Calculated properties

| compound | theory | remark | ΔH_rxn at 298 K [kJ/mol] |
|---|---|---|---|
| bimolecular gas-phase exchange Nb(CH3)2Cl3 + Al(CH3)3 → Nb(CH3)3Cl2 + Al(CH3)2Cl | PBE0-D3(BJ)//ωB97X-D3(BJ) | not checked against measurements | -21.2 |